Computed values

| Compound | Symmetry | Case | Theory | Average nearest-neighbor outward relaxation at the defect site [Å] | Displacement d_max of the most displaced host atom [Å] |
|---|---|---|---|---|---|
| tetragonal Bi₂Pd | - | neutral antisite Bi on the Pd sublattice, (001)-oriented, in-plane biaxial strain of -1.2%, supercell size 27 atoms | PBE+D3(BJ) | 0.145 | 0.195 |
| CrBr3 | R-3 | neutral Cr vacancy, 32-atom cell | r2SCAN+rVV10 | 0.047 | 0.151 |
| trigonal Si₂CGe | P3m1 | neutral antisite Si on the C sublattice, cell size N_atoms = 36 | DFT-PBEsol | 0.309 | 0.346 |
| rhombohedral Hg₂SeTe | R3m | neutral Te-site vacancy, cell size N_atoms = 28 | DFT-PBEsol | -0.439 | 0.858 |
| monoclinic ZrTiN₂O | Cc | neutral antisite Ti on the Zr sublattice, cell size N_atoms = 30 | DFT-PBE | -0.076 | 0.148 |
| monoclinic Nb₄CN₃ | Cm | neutral Nb-site vacancy (next to 3 C and 3 N), cell size N_atoms = 24 | DFT-PBE | 0.140 | 0.152 |
| W2Mo2SSe7 | P3m1 | neutral Mo vacancy (site 2 of 2), 36-atom cell | PBE+D3(BJ) | -0.043 | 0.049 |
| tetragonal LiSr₄Mg | I422 | neutral Mg-site vacancy, cell size N_atoms = 24 | DFT-PBEsol | 0.036 | 0.268 |